DFT results

r²SCAN run on NpMn2Si2 in Immm finished: volume per atom = 17 Å^3/atom
r²SCAN run on NaAu2Zn3 in P6/mmm finished: K_0 = 74 GPa
r2SCAN+D4 run on BOF in P3m1 finished: density = 3.16 g/cm3
r²SCAN run on Pd3H4 in P-43m finished: E_form = 0.0 eV/atom
r2SCAN+rVV10 run on KNa2CuO2 in I4mm finished: calculated E_g = 2.0 eV
HSE run on RbPbCl3 in P4/mbm finished: calculated minimum direct band gap = 3.04 eV
r2SCAN+U run on FeCr(BO3)2 in P21/c finished: net magnetization = 0.0 μB per atom
a test of r2SCAN+U's magnetic order (no splitting calculated) run on CsCoCrF6 in Imma finished: average altermagnetic splitting ⟨ΔE⟩ from HSE06 = 0.000 eV
GGA-PBE run on ScRh2P in Pnma finished: density = 7.76 g/cm3, signed distance to the hull of all other phases (positive above) = -28 meV per atom, cohesive energy = 5.82 eV/atom, density of states at the Fermi level = 0.61 per eV per atom
HSEsol run on vacancy-ordered double perovskite Cs2SnBr6 in Fm-3m finished: calculated minimum direct band gap = 2.52 eV, density = 4.52 g/cm3, signed distance to the hull of all other phases (positive above) = -72 meV per atom
r²SCAN run on Os5Al4 in I4/mmm finished: E_form = -0.4 eV/atom
r2SCAN+rVV10 run on NaMn2CrO6 in P6_3/m finished: density = 3.91 g/cm3, signed distance to the hull of all other phases (positive above) = 7 meV per atom, cohesive energy = 5.08 eV/atom
r²SCAN run on BaRh2PbSb in I4mm finished: volume per atom = 26 Å^3/atom
r2SCAN+D4 run on Ag2BiTeI3 in Cm finished: volume per atom = 33 Å^3/atom
GW (G₀W₀@r2SCAN) run on fergusonite LuTaO4 in C2/c finished: calculated E_g = 6.3 eV
r²SCAN run on Ti2TcAu in Fm-3m finished: net magnetization = 0.0 μB per atom